When sodium substituting for hafnium in m-hafnia (charge -2, spin 1/2, about C1 symmetry, nucleus: Hf with 7 O at 2.05 to 2.23 Å, 3.16 Å from the atom with the most spin) is calculated with DD-PBE0 on HSE06 geometries (remark: this charge is never the stable one; the isotropic part lacks core polarization), the isotropic ¹⁷⁷Hf hyperfine coupling a is -4.57 MHz and the axial ¹⁷⁷Hf hyperfine coupling b (A∥ = a + 2b) is -0.18 MHz.